CdInGaSe2Te2 (space group C2, No. 5), at 3 GPa by r2SCAN+SOC → volume 29 Å³/atom
hexagonal close-packed lutecium, (11-20) in-plane biaxial strain of +2% by PET-OMat-S (machine-learned potential) → energy relative to the unstrained cell 5.931 meV/atom, mean in-plane stress, positive in tension 1.612 GPa
CrMn2Ru (space group Fm-3m), on the lattice of CrMn2Ni by AM05 (remark: doubtful: a control may not isolate what it is meant to, or may not be quite as described) → net magnetic moment 1.0 μB/atom
CsCl2 (space group C2/m, No. 12) by HSE06 → theoretical band gap 4.1 eV
In5PAs4 (space group Imm2, No. 44) by r²SCAN → lowest optical phonon at the zone centre (negative if imaginary) 46.67 cm⁻¹, mean lattice thermal conductivity at 300 K 24.42 W/(m K), mean lattice thermal conductivity at 300 K with a single isotope of each element 24.46 W/(m K); vs lab value: InAs0.8P0.2 (alloy, F-43m): thermal conductivity = 0.15 W/(cm K) (polycrystal, 300 K, melt-grown)
Sr2ZnO3 (space group Pnma, No. 62) by r2SCAN+D3(BJ) → hole mass (harmonic mean over directions) 1.249 m_e
Ag4Zn2SnGeS8 (space group P1) by BEEF-vdW → mean electron effective mass 0.15 m_e
TiVGaAl (space group Pmmm) by r²SCAN → lowest optical phonon at the zone centre (negative if imaginary) 189.7 cm⁻¹